{"compound": "Au2Cu3Al5", "space_group": "C2/m", "method": "SevenNet-0 (machine-learned potential)", "shear modulus (Hill average) [GPa]": 22.34, "Young's modulus (Hill average) [GPa]": 63.06}
{"compound": "InAlO₃", "space_group": "Cm, monoclinic", "method": "MACE-MPA-0+D3(BJ) (machine-learned potential)", "shear modulus (Hill average) [GPa]": 46.32, "Young's modulus (Hill average) [GPa]": 127.1, "highest zone-centre vibration of the computed cell [cm⁻¹]": 767.7}
{"compound": "K₂MgZnF₆", "space_group": "Fm-3m, cubic", "method": "r²SCAN+D3(BJ)", "shear modulus (Hill average) [GPa]": 46.09, "Young's modulus (Hill average) [GPa]": 116.8, "highest zone-centre vibration of the computed cell [cm⁻¹]": 536.3, "energy of mixing from KMgF3 and KZnF3 in the Pm-3m structure [meV/atom]": 1.270, "Poisson's ratio (Hill average)": 0.267, "longitudinal speed of sound in a polycrystal [km/s]": 6.289}
{"compound": "Ba₃Zr₂TiO₉", "space_group": "P-3m1, trigonal", "method": "MACE-MPA-0+D3(BJ) (machine-learned potential)", "shear modulus (Hill average) [GPa]": 91.12, "Young's modulus (Hill average) [GPa]": 229.2, "highest zone-centre vibration of the computed cell [cm⁻¹]": 768.8, "Poisson's ratio (Hill average)": 0.258, "longitudinal speed of sound in a polycrystal [km/s]": 6.785, "transverse speed of sound in a polycrystal [km/s]": 3.877}
{"compound": "Ta2Br5Cl3", "space_group": "Cm", "method": "PBE+D3(BJ)", "shear modulus (Hill average) [GPa]": 8.49, "Young's modulus (Hill average) [GPa]": 21.72, "highest zone-centre vibration of the computed cell [cm⁻¹]": 330.8}
{"compound": "BaSrTiSnO₆", "space_group": "Pmmm, orthorhombic", "method": "rigid-ion Morse (force field)", "shear modulus (Hill average) [GPa]": 90.87, "Young's modulus (Hill average) [GPa]": 229.2, "highest zone-centre vibration of the computed cell [cm⁻¹]": 751.4, "Poisson's ratio (Hill average)": 0.261, "longitudinal speed of sound in a polycrystal [km/s]": 6.738, "transverse speed of sound in a polycrystal [km/s]": 3.832}
{"compound": "LaLuAl₂O₆", "space_group": "R3, rhombohedral", "method": "DFT-PBE", "shear modulus (Hill average) [GPa]": 104.0, "Young's modulus (Hill average) [GPa]": 257.9, "highest zone-centre vibration of the computed cell [cm⁻¹]": 717.6, "energy of mixing from LuAlO3 and LaAlO3 in the R3c structure [meV/atom]": 25.77, "Poisson's ratio (Hill average)": 0.240, "longitudinal speed of sound in a polycrystal [km/s]": 6.525}
{"compound": "Al₆As₂PSb₃", "space_group": "P31m, trigonal", "method": "DFT-PBE", "shear modulus (Hill average) [GPa]": 33.13, "Young's modulus (Hill average) [GPa]": 83.43, "highest zone-centre vibration of the computed cell [cm⁻¹]": 389.1, "energy of mixing from Al2AsSb and Al2PSb in the P3m1 structure [meV/atom]": -1.119}
{"compound": "Zn₅S₂Se₂Te", "space_group": "Imm2, orthorhombic", "method": "DFT-PBEsol", "shear modulus (Hill average) [GPa]": 29.35, "Young's modulus (Hill average) [GPa]": 76.72, "Poisson's ratio (Hill average)": 0.307, "longitudinal speed of sound in a polycrystal [km/s]": 4.550, "transverse speed of sound in a polycrystal [km/s]": 2.401}
{"compound": "Pt3Se2Te4", "space_group": "Cm", "method": "SevenNet-l3i5 (machine-learned potential)", "shear modulus (Hill average) [GPa]": 11.23, "Young's modulus (Hill average) [GPa]": 28.54, "Poisson's ratio (Hill average)": 0.271, "longitudinal speed of sound in a polycrystal [km/s]": 2.007, "transverse speed of sound in a polycrystal [km/s]": 1.125, "elastic Debye temperature [K]": 125.7}
{"compound": "InAlPAs", "space_group": "P3m1", "method": "PET-OMat-S (machine-learned potential)", "shear modulus (Hill average) [GPa]": 32.66, "Young's modulus (Hill average) [GPa]": 83.26, "elastic constant C11 [GPa]": 106.3, "elastic constant C12 [GPa]": 43.12, "elastic constant C13 [GPa]": 31.41, "elastic constant C33 [GPa]": 130.1}
{"compound": "YScN₂", "space_group": "P4/mmm, tetragonal", "method": "DFT-PBE", "shear modulus (Hill average) [GPa]": 131.9, "Young's modulus (Hill average) [GPa]": 315.7, "energy of mixing from ScN and YN in the Fm-3m structure [meV/atom]": 83.63, "Poisson's ratio (Hill average)": 0.197, "longitudinal speed of sound in a polycrystal [km/s]": 8.297, "transverse speed of sound in a polycrystal [km/s]": 5.098}